r²SCAN predicts that SnPo2 (space group P-3m1) has a mean atomic volume of 34 Å^3/atom.